Computed values

crystal & case & method & remark & maximum restoring force on the O atom [eV/Å] & vertical distance risen by O at the point of strongest force [Å] & polar ejection angle θ as the O clears the surface [°] & kinetic energy of the outgoing oxygen atom transverse to the surface normal as it comes free [eV] & total kinetic energy of the slab atoms at the moment the O comes clear [eV] & maximum atomic displacement in the slab as the O atom clears the surface [Å] \\
\hline
initially bare Cu(111), then modified (added O: 1.5 per nm²) & recoil ejection of O from the surface, kick along the outward normal to the O atom, which has 3 O-Cu bonds to the surface and is outermost, 0.66 nm² cell at 0 K, one trajectory after a recoil of 5.02 eV & r2SCAN molecular dynamics & may be off, as the trajectory didn't conserve energy well & 4.06 & 0.71 & 3 & 0.00 & 0.05 & 0.23 \\